Computed values

| Formula | Symmetry | Theory | Density of states within about 0.4 eV of the Fermi level [states/eV per atom] |
|---|---|---|---|
| monoclinic Sc₆Pd₅In | #12 | rev-vdW-DF2 | 0.750 |